With HSE06, we obtain for Au2NiGa [P4/mmm] a bulk modulus B0 of 152 GPa.
With MACE-MPA-0 (machine-learned potential), we obtain for Fe3Zn [P-6m2] (remark: without LO-TO splitting) a top zone-centre optical mode of 187 cm^-1.
Calculations on NaHgSbTe4 [I-4] with MACE-MPA-0 (machine-learned potential) (remark: doubtful: it relaxed to a cell whose proportions differ from the given one's by over 8%) yield a frequency of the lowest Γ-point optical mode (negative values denote imaginary frequencies) of 20.80 cm^-1.
Calculations on Pt8NiPd [P4/m] with rev-vdW-DF2 yield a calculated band gap of 0.00 eV.